DFT results

crystal & symmetry & system & functional & magnetic moment [μB/atom] \\
\hline
La1 Ni1 O2 & P4/mmm & -1% biaxial strain in the (100) plane & r²SCAN & 0.23 \\